| Compound | Space group | System | Method | Remark | Result |
|---|---|---|---|---|---|
| Cr-Co compound Cr₂Co | Fd3̄m | - | LDA | - | N(E) within ~0.2 eV of E_F 1.084 states/eV per atom |
| Nb-Ru compound NbRu | P4/nmm | - | r²SCAN | - | formation energy -0.13 eV/atom |
| TiW2NiSi4 | Pm | - | GGA-PBEsol | - | N(E) within ~0.2 eV of E_F 0.671 states/eV per atom; Hill shear modulus 57.07 GPa; polycrystalline Young's modulus (Hill) 156.6 GPa; ν_VRH 0.371; longitudinal acoustic velocity (polycrystalline average) 5.569 km/s; speed of sound (shear waves, polycrystal) 2.518 km/s |
| Au-Ag-Cu-Sn compound AuAg₄CuSn₄ | Pm | at 1 GPa | PET-OMat-S (machine-learned potential) | - | atomic volume 21.7 Å^3/atom |
| K₂CuAgHf₂Se₆ | Amm2 | - | r²SCAN | - | atomic volume 24.7 Å^3/atom |
| CaInNO | Pca21 | - | SevenNet-l3i5 (machine-learned potential) | - | softest optical mode frequency at q = 0 (negative if unstable) 77.18 cm^-1 |
| KAsN₂ | Fd3̄m | - | r²SCAN | doubtful: two programs disagree under PBEsol | calculated energy band gap 0.96 eV |
| Nb-W-Mo compound Nb₃W₂Mo₃ | Immm | - | MACE-MPA-0 (machine-learned potential) | - | atomic volume 16.7 Å^3/atom |
| NaAlSiO₄ | C2 | - | r²SCANh | - | calculated energy band gap 5.67 eV |
| ScBi₂SeS₃Cl | Cm | +0.75% biaxial strain parallel to (001) | HSE | - | calculated energy band gap 2.54 eV |
| Ta6MoW4Ru | Imm2 | - | WC | - | N(E) within ~0.4 eV of E_F 0.556 states/eV per atom |
| La₄HF₃Cl₈ | Imm2 | at 1.5 GPa | HSE06+D3 | - | calculated energy band gap 5.49 eV |
| Sc₄SnSb₂Se | I4̄2m | - | HSE12s | - | calculated energy band gap 1.02 eV |
| zinc lead oxide ZnPbO₃ | R32 | - | rMS-RPBEl | - | atomic volume 12.9 Å^3/atom |
| Cu2SiSe3 | Cc | - | HSE | - | calculated minimum direct band gap 1.523 eV |
| Co2Ni3Pt3Al4 | Pm | at 10 GPa | GGA-PBEsol | - | atomic volume 12.0 Å^3/atom |
| indium gallium silicide In₈GaSi | P1 | - | AM05 | doubtful: it includes the strain energy of another functional's geometry | formation energy 0.09 eV/atom |
| La3Te4 | I-43d | -2% uniaxial strain along [110] | optB88-vdW | - | calculated energy band gap 0.00 eV |
| Y-Ni-In compound Y₂Ni₄In₃ | P3̄m1 | cell parameters taken from Y₂Pd₄In₃ | HSE | - | calculated energy band gap 0.00 eV |
| magnesium phosphide MgP₂ | Cmce | - | TM | - | atomic volume 18.3 Å^3/atom |
| magnesium chromium oxide Mg₂Cr₂O₇ | C2/m | 120° spin spiral | LDA | - | maximum spin magnetic moment on a single atom 0.888 μ_B; energy relative to the ferromagnetically initialized state -2.375 meV per Cr atom |
| rubidium vanadium bromide RbVBr₆ | F4̄3m | under uniaxial strain of +4.5% in the [001] direction | PET-OMat-S+D3(BJ) (machine-learned potential) | - | atomic volume 33.7 Å^3/atom |
| BaCaMnO4 | Fmm2 | - | HSE | - | maximum spin magnetic moment on a single atom 2.901 μ_B |
| strontium gallium tantalum oxide SrGaTaO₅ | C2/c | - | HSE | - | calculated minimum direct band gap 5.289 eV |